At the DFT-PBE level, ordered TiNiGe0.5Si1.5 in No. 6 (+1% biaxial strain in the (001) plane) shows a longest distance from Ti to its first shell of neighbours of 3.088 Å and a strain normal to the (001) plane of -0.875 %.
According to DFT (r2SCAN), Ti8CN3 in No. 10 (at 9 GPa) has a longest distance from Ti to its first shell of neighbours of 2.074 Å and a change in volume of -3.888 %.
According to DFT-PBE, TiWSi4 in No. 38 has a longest distance from Ti to its first shell of neighbours of 2.709 Å.
According to DFT-PBEsol, ordered Hf0.25Ti0.75O2 in No. 21 (+2.25% uniaxial strain along [100]) has a longest distance from Ti to its first shell of neighbours of 2.039 Å and a mean transverse strain of -0.940 %.